r2SCAN meta-GGA run on (NH₄)₄KMgZn₆In₂F₂₁ [C2] finished: electronic permittivity by r2SCAN = 2.69
r2SCAN meta-GGA run on Lu₁₂Zr₁₁PO₄₁N [Cm], (101)-oriented surface finished: surface energy = 1.3 J/m²
r2SCAN meta-GGA run on La₃Si₄ [Immm], elements: metals finished: energy of the cheapest swap of two unlike atoms = 3.89 eV
r2SCAN+rVV10 run on Sr₄Bi₆Se₁₃ [P2₁/m] finished: shear modulus = 21 GPa, Young's modulus = 55 GPa